DFT results

When TaVGe (Fmmm) is calculated with r2SCAN, the resistivity at 300 K is 89 μΩ cm.
When ordered Cd0.5Zn0.5Se0.75Te0.25 (Pm) is calculated with PBEsol, the mean electron mass is 0.07 electron masses.